Computed values

Within PBE0-D3(BJ)//ωB97X-D3(BJ), the gas-phase ion-pair formation e⁻ + SnH2(iPr) → SnH(iPr)⁺ + H⁻ + e⁻ (remark: not checked against measurements) is found to have a thermochemical threshold energy at 0 K of 8.91 eV. An O atom (neighbours Ga at 1.85 Å (which has 4 O), Ga at 1.92 Å (5 O), Zn at 1.93 Å (4 O)) in amorphous form of InGaZnO₄ (pristine structure from quench run 4, 1 eV line broadening, absolute energy scale set by the measured peak of ZnO) was studied in r2SCAN with half a core hole (remark: not checked against measurements; a learned potential made the glass), where its peak cross-section of the O K-edge absorption (1st of 3 peaks) equals 1.19 Mb, its peak cross-section of the O K-edge absorption (2nd of 3 peaks) equals 0.97 Mb and its peak cross-section of the O K-edge absorption (3rd of 3 peaks) equals 0.89 Mb. Within r2SCAN meta-GGA, a Zn atom (with a share of the trapped electrons; neighbours O at 1.96, 1.98 and 2.01 Å; nearest metal Zn at 2.39 Å; 6.14 Å from the defect) at interstitial H (charge -1; as a hydroxyl; nearest metals Zn at 2.3 Å, Zn at 2.4 Å, Zn at 2.8 Å, Zn at 2.8 Å and In at 2.8 Å) in amorphous phase of In-Ga-Zn-O with 5:1:6 cation stoichiometry (remark: not checked against measurements; a learned potential made the glass; it may ionize in a larger cell; metals trap two of the electrons, and in HSE06 such forms are almost never as stable as charge +1; includes a lasting rearrangement of the glass; without the cell's charged background, about 0.2 eV higher per unit of positive charge; with the core hole its sign may differ) is found to have an initial-state Zn 1s binding-energy shift (relative to its element's mean in the defect-free film) of 0.76 eV and an initial-state Zn 1s binding-energy shift (relative to the same atom without the defect) of 1.01 eV. the Y vacancy on Al/Y-terminated C15 Al2Y(111) (non-reconstructed surface, lowest-γ termination) was studied in RPBE (remark: the same calculation in r2SCAN missed its lab check on pure metals' adatoms; uses lower magnetic states in which it wasn't relaxed; this ideal face wouldn't be stable in equilibrium), where its migration barrier equals 0.69 eV and its activation energy of diffusion, formation plus migration (stoichiometric crystal at 300 °C) equals 0.87 eV. wurtzite-type AlN with magnesium substituted on 16.7% and zirconium on 16.7% of the cation sites (zero external stress, random alloy modelled by one Al₃₂Mg₈Zr₈N₄₈ SQS) was studied in r2SCAN+rVV10, where its longitudinal sound speed along c at open circuit equals 8.72 km/s. an isolated neutral S–Sc atom pair (lowest state identified, spin-unrestricted SCF) was studied in scalar-relativistic r2SCAN, where its net number of unpaired spins (1.6 Å apart) equals 1, its net number of unpaired spins (1.8 Å apart) equals 1 and its net number of unpaired spins (2 Å apart) equals 1. a free-standing (101) film of 8 cation layers cut from polar orthorhombic (Pca21) ZrO2 (polar axis c, 1×2 cell, with 1 × (F⁻ added on the positive face and O replaced by F on the negative face) per 74 Å² cell) was studied in r2SCAN+rVV10 (remark: not checked against measurements), where its change from the bulk in the spacing between cation layers 7 and 8 (counted from the polarization's positive face) equals -10.6 %. Within GGA-PBEsol, Au_2 on O-terminated TiN(111), O filling every site of the next N layer (most stable configuration found, no reaction with the surface) (remark: the same calculation in r2SCAN+rVV10 missed its lab check; rests on an intact structure that is metastable against reacting with the surface; an idealized termination) is found to have a binding energy per atom against isolated adatoms (positive if bound) of 1.18 eV and an energy to detach one atom as an isolated adatom of 2.36 eV. An ordered monolayer of the carboxylic acid C12H24O3 (R-COOH → RCOO* + H*, R = 11-hydroxyundecyl, H* on a surface anion) on bare α-Al2O3(0001) was studied in rev-vdW-DF2 (remark: not checked against measurements; a small difference, which magnifies errors), where its reaction energy per added molecule (on going from 2.56 to 3.41 per nm², negative if favourable) equals -3.7 eV and its reaction energy per added molecule (on going from 3.41 to 5.11 per nm², negative if favourable) equals -2.6 eV. Within LAK ΔSCF on r2SCAN geometries, an O atom (neighbours Ga at 1.79 Å (which has 4 O), Zn at 1.92 Å (3 O), Zn at 1.93 Å (4 O); 2.71 Å from the defect) at an O vacancy (charge 0; the missing O was bonded to 1 Ga and 2 Zn; nearest metals Ga at 1.6 Å, Zn at 1.6 Å, Zn at 1.7 Å, Zn at 3.2 Å and Ga at 3.3 Å) in amorphous Ga-Zn mixed oxide with a molar Ga-to-Zn ratio of 1:5 (remark: not checked against measurements; a learned potential made the glass) is found to have a core-level O 1s binding-energy shift (relative to its element's mean in the defect-free film) of 0.19 eV. Within r2SCAN meta-GGA, an O atom (bonded to 1 In, 1 Ga and 1 Zn; 3.44 Å from the defect) at an O vacancy holding one H (charge -1; as H on metal; the missing O was bonded to 1 In, 1 Ga and 1 Zn; nearest metals Ga at 2.1 Å, Zn at 2.3 Å, Zn at 3.1 Å, In at 3.4 Å and Zn at 3.5 Å) in amorphous phase of In-Ga-Zn-O with 1:3:6 cation stoichiometry (remark: not checked against measurements; a learned potential made the glass; it may ionize in a larger cell; metals trap two of the electrons, and in HSE06 such forms are almost never as stable as charge +1; without the cell's charged background, about 0.2 eV higher per unit of positive charge; with the core hole its sign may differ) is found to have an initial-state O 1s binding-energy shift (relative to its element's mean in the defect-free film) of -0.33 eV and an initial-state O 1s binding-energy shift (relative to the same atom without the defect) of -0.07 eV. Within r2SCAN on r2SCAN+rVV10 geometries, a surface Cu atom (bonded to 9 Cu, and to S of the adsorbate; 0.1 Å above the adsorbate-free surface's top heavy atom; one of 4 alike) beside reacted Me2S2 (split into 2 × CH3S (on Cu)) on clean (111) surface of copper (θ = 1.14 nm⁻²) (remark: other products may be lower) is found to have a Bader charge of Cu (ground state) of 0.11 e and a Bader charge of Cu (with the core hole, counting its charge) of 0.61 e.